PET-OMat-S (machine-learned potential) run on Sc5PBi2As2 (space group Imm2) finished: E_f = -1.03 eV atom⁻¹
GGA-PBEsol run on ScInGa2O6 (space group Imm2) finished: E_f = -2.27 eV atom⁻¹
vdW-DF run on Br2ICl (space group C2/m) finished: E_f = -0.38 eV atom⁻¹
r2SCAN meta-GGA run on Cu2PtMn (space group I4/mmm) finished: E_f = -0.32 eV atom⁻¹
r2SCAN+D3(BJ) run on PtSnHfSe6 (space group Cm) finished: E_f = -0.78 eV atom⁻¹
HSE06 hybrid DFT run on Pt4Ta3 (space group I4/mmm) (remark: doubtful: it includes the strain energy of another functional's geometry) finished: E_f = -0.84 eV atom⁻¹
r2SCAN-L run on In2TaTi (space group P4/mmm) (remark: doubtful: it includes the strain energy of another functional's geometry) finished: E_f = 0.00 eV atom⁻¹
HSE06 hybrid DFT run on Be2Cd3SSe4 (space group Imm2) finished: E_f = -0.77 eV atom⁻¹
HSE06 hybrid DFT run on Pd5Ag2Au2Sn3 (space group Imm2) (remark: doubtful: it includes the strain energy of another functional's geometry) finished: E_f = -0.41 eV atom⁻¹
GGA-PBEsol run on ordered Mg0.5Cd1.5Ge (space group Pn-3m) finished: E_f = 0.00 eV atom⁻¹
PET-OMat-S (machine-learned potential) run on ordered AlP0.625As0.375 (space group Cm) finished: E_f = -0.56 eV atom⁻¹
PET-OMAD-S (machine-learned potential) run on RuIrMo6Nb8 (space group Fmmm) finished: E_f = -0.20 eV atom⁻¹
r2SCAN meta-GGA run on ordered ZrAgSi0.75Ge1.25 (space group I4mm) finished: E_f = -0.37 eV atom⁻¹
HSE06 hybrid DFT run on Hf5ZrC3O2 (space group P1) finished: E_f = -1.59 eV atom⁻¹
HSE06 hybrid DFT run on cubic spinel Zn2GeO4 (remark: doubtful: it includes the strain energy of another functional's geometry) finished: E_f = -1.62 eV atom⁻¹
SevenNet-0 (machine-learned potential) run on Ba3Si2GeO9 (space group R-3m) finished: E_f = -2.53 eV atom⁻¹
PET-OMat-S (machine-learned potential) run on Al3Cu7 (space group C2/m) finished: E_f = -0.19 eV atom⁻¹
BEEF-vdW run on PdNiCo2Rh4Sc8 (space group P2/m) (remark: doubtful: it includes the strain energy of another functional's geometry) finished: E_f = -0.76 eV atom⁻¹
SevenNet-0 (machine-learned potential) run on Mg2SeTe (space group P4/mmm) finished: E_f = -0.97 eV atom⁻¹
PET-MAD-S 1.6 (machine-learned potential) run on AuAsTe (space group C2/m) finished: E_f = 0.03 eV atom⁻¹
r2SCAN+D3(BJ) run on ZrSi2-type HfGe2 finished: E_f = -0.52 eV atom⁻¹
SCAN+rVV10 run on SnTe2 (space group R-3m), free-standing 2D crystal, 1 layer finished: E_f = -0.01 eV atom⁻¹
r2SCAN+D3(BJ) run on Pt2Sn2TiSe10 (space group C2/m), free-standing 2D crystal, 1 layer finished: E_f = -0.51 eV atom⁻¹
optPBE-vdW run on InAu3Pd (space group Cmcm) (remark: doubtful: it includes the strain energy of another functional's geometry) finished: E_f = -0.19 eV atom⁻¹
r2SCAN meta-GGA run on Ag2MgGeSe4 (space group I-4) finished: E_f = -0.55 eV atom⁻¹
PET-OMAD-S (machine-learned potential) run on La2AgGa10 (space group C2/m) finished: E_f = -0.37 eV atom⁻¹
HSE06 hybrid DFT run on KO (space group Cmce) finished: E_f = -1.03 eV atom⁻¹; vs experiment: formation enthalpy = -494.1 kJ/mol for K2O2 (298.15 K)
GGA-PBEsol run on Nb2TaGe6 (space group C222) finished: E_f = -0.41 eV atom⁻¹
PET-OMat-S (machine-learned potential) run on RhRu5 (space group Cm) finished: E_f = 0.00 eV atom⁻¹
GGA-PBEsol run on CuNi2Hf (space group I4/mmm) finished: E_f = -0.37 eV atom⁻¹
PET-OMat-S (machine-learned potential) run on Hf5Fe4Zn (space group P4/mmm) finished: E_f = -0.30 eV atom⁻¹
BEEF-vdW run on LaRhSn2 (space group Cmcm) (remark: doubtful: it includes the strain energy of another functional's geometry) finished: E_f = -0.72 eV atom⁻¹